Simulation summary

Cs2PdSe2 (space group Immm) | PET-OMAD-S (machine-learned potential) | Voigt–Reuss–Hill shear modulus 12.39 GPa | E_VRH 32.31 GPa | Poisson's ratio (Voigt–Reuss–Hill average) 0.304 | v_L (polycrystal) 2.788 km s⁻¹ | transverse elastic wave velocity in the polycrystal 1.480 km s⁻¹ | θ_D^el 156.5 K